Calculated properties

AlGeTe₃ (R3̄, #148), temperature: 300 / r2SCAN+D4 / maximum directional lattice thermal conductivity at room temperature from the Boltzmann transport equation with r2SCAN 5.24 W m⁻¹ K⁻¹ / average lattice thermal conductivity κ_L at room temperature without isotope scattering (Boltzmann transport equation, r2SCAN) 3.92 W m⁻¹ K⁻¹ / fractional four-phonon contribution to the inverse lifetime of heat-carrying phonons at room temperature from Boltzmann transport theory at the r2SCAN level 5.1 % / Λ at κ_cum/κ_L = 0.5 (r2SCAN phonon BTE, 300 K) 46.6 nm / κ_L along a at room temperature (BTE, r2SCAN) 5.24 W m⁻¹ K⁻¹ / κ_lat,b (300 K, BTE, r2SCAN) 5.24 W m⁻¹ K⁻¹
Mo₂S₃Se (P3m1, #156) / r2SCAN+rVV10 / maximum directional lattice thermal conductivity at room temperature from the Boltzmann transport equation with r2SCAN 82.01 W m⁻¹ K⁻¹
As₄CdSi₂Zn (I4̄, #82) / r2SCAN+rVV10 / maximum directional lattice thermal conductivity at room temperature from the Boltzmann transport equation with r2SCAN 11.33 W m⁻¹ K⁻¹
GaAlSb₂ (gallium aluminum antimonide) (P4̄m2, #115) / r2SCAN+rVV10 / maximum directional lattice thermal conductivity at room temperature from the Boltzmann transport equation with r2SCAN 43.34 W m⁻¹ K⁻¹
InGaAl2O6 (C2/c) / DFT-r2SCAN / maximum directional lattice thermal conductivity at room temperature from the Boltzmann transport equation with r2SCAN 7.68 W m⁻¹ K⁻¹
MgP₄Si₂Zn (I4̄, #82) / DFT-r2SCAN / maximum directional lattice thermal conductivity at room temperature from the Boltzmann transport equation with r2SCAN 19.56 W m⁻¹ K⁻¹ / relative increase in r²SCAN κ_lat at room temperature on removing phonon-isotope scattering 3.17 %
chalcopyrite InLiSe₂ (I4̄2d, #122) / DFT-r2SCAN / maximum directional lattice thermal conductivity at room temperature from the Boltzmann transport equation with r2SCAN 8.55 W m⁻¹ K⁻¹
Al3AsSe3 (Cm), temperature: 300, grain: 1 / DFT-r2SCAN / maximum directional lattice thermal conductivity at room temperature from the Boltzmann transport equation with r2SCAN 17.04 W m⁻¹ K⁻¹ / average lattice thermal conductivity κ_L at room temperature without isotope scattering (Boltzmann transport equation, r2SCAN) 12.02 W m⁻¹ K⁻¹ / fractional four-phonon contribution to the inverse lifetime of heat-carrying phonons at room temperature from Boltzmann transport theory at the r2SCAN level 13.1 % / Λ at κ_cum/κ_L = 0.5 (r2SCAN phonon BTE, 300 K) 73.0 nm / κ_L along a at room temperature (BTE, r2SCAN) 9.22 W m⁻¹ K⁻¹ / κ_lat,b (300 K, BTE, r2SCAN) 17.04 W m⁻¹ K⁻¹
B₂O₄Sr (Pbcn, #60) / DFT-r2SCAN / maximum directional lattice thermal conductivity at room temperature from the Boltzmann transport equation with r2SCAN 9.22 W m⁻¹ K⁻¹
RbAs (rubidium arsenide) (P2₁2₁2₁, #19) / DFT-r2SCAN / maximum directional lattice thermal conductivity at room temperature from the Boltzmann transport equation with r2SCAN 0.76 W m⁻¹ K⁻¹
MgCdTe₂ (magnesium cadmium telluride) (P4̄m2, #115) / r2SCAN+rVV10 / maximum directional lattice thermal conductivity at room temperature from the Boltzmann transport equation with r2SCAN 5.51 W m⁻¹ K⁻¹
HgCd₃Se₄ (mercury cadmium selenide) (P4̄3m, #215) / r2SCAN+rVV10 / maximum directional lattice thermal conductivity at room temperature from the Boltzmann transport equation with r2SCAN 1.14 W m⁻¹ K⁻¹